Q: What does r2SCAN+rVV10 give for NaDy2NbO6 [P21/c]?
A: The shear modulus is 65 GPa and the Young's modulus is 166 GPa.

Task: estimate the r2SCAN+rVV10 result for CsKS [F-43m].
Answer: shear modulus 4 GPa and Young's modulus 10 GPa

Task: estimate the DFT-r2SCAN result for Ti5W3C8 [R-3m].
Answer: shear modulus 219 GPa and Young's modulus 533 GPa

Q: What does DFT-r2SCAN give for TlGdTi2O6 [Cmc21]?
A: The shear modulus is 35 GPa and the Young's modulus is 88 GPa.

Task: estimate the DFT-r2SCAN result for HfNbCN [P4/mmm].
Answer: shear modulus 189 GPa and Young's modulus 467 GPa

Q: What does DFT-r2SCAN give for NaSc5Ni4Bi4Te2 [P3m1]?
A: The shear modulus is 40 GPa and the Young's modulus is 99 GPa.

Task: estimate the DFT-r2SCAN result for SrLa2O4 [Pnma].
Answer: shear modulus 43 GPa and Young's modulus 111 GPa

Q: What does r2SCAN+U give for Rh11VO18 [Pc]?
A: The shear modulus is 119 GPa and the Young's modulus is 309 GPa.